Simulation summary

[r2SCAN] Si dangling bond with two Si and one O back bonds near the interface of Si(001) with a HfO₂/SiO₂ stack, 0.5 Å into the Si from interface 4, the lower (001) face of Si against SiO2, total charge 0, reaction: Si-H + H2S → Si-SH + H2 (remark: one path at one site in one model; not checked against measurements): energy of the initial state relative to the neutral passivated site alone and H2S in the gas = -0.51 eV, energy of the transition state relative to the neutral passivated site alone and H2S in the gas = 1.06 eV